* α-cristobalite SiO2(101) with 4.9 single silanols per nm², band of the bend of CH bonded to two C and Ru (mixed with the C-C stretch of CH bonded to two C and Ru; the 4th highest in wavenumber of 5 such; 2 modes per cell) at the reacting site before the step O-Ru(C5H5)* + H2O + H2O → O-Ru(OH)* + CpH + H2O (earlier: RuCp2 binds at O-H and loses Cp as CpH), 1.6 nm² cell: r2SCAN+rVV10 (remark: not checked against measurements) infrared intensity (per cell, field normal to the surface) 1.2 km/mol
* (001) face of silicon (2×1 structure, rest of the surface covered with Cl), band of the symmetric Si-Cl stretch of Cl bonded to Si (mixed with the Si-Si stretch of SiH bonded to two Cl and Si; one mode per cell) at the reacting site after the step SiHCl3(g) → SiHCl2* + Cl* (at the two atoms of one dimer (bare Si and bare Si)), cell covering 2.4 square nanometres: PBEsol (remark: not checked against measurements; the product may have lower forms) infrared intensity (per cell, field normal to the surface) 30 km/mol
* amorphous InGaZnO4 with 6.9 OH per nm², band of the torsion of OH bonded to Ga (one mode per cell) at the reacting site before the step O-H* + AlMe3 → O-AlMe2* + CH4, 1.2 nm² cell: PBEsol (remark: not checked against measurements; one small patch, and a learned potential made the glass) infrared intensity (per cell, field normal to the surface) 0.2 km/mol
* (0001) face of beta-Si3N4 carrying 6.0 NH2 sites and 6.0 NH sites per nm², band of the antisymmetric N-H stretch of NH2 bonded to Si (one mode per cell) at the reacting site after the step N-HfCl(NH2)2* + NH3 → N-Hf(NH2)3* + HCl (earlier: HfCl4 binds at N-H and loses Cl as HCl, then NH3 replaces the grafted group's Cl with NH2, releasing HCl (twice)), cell covering 1.5 square nanometres: r2SCAN+rVV10 (remark: not checked against measurements; the product may have lower forms) infrared intensity (per cell, field normal to the surface) 0.5 km/mol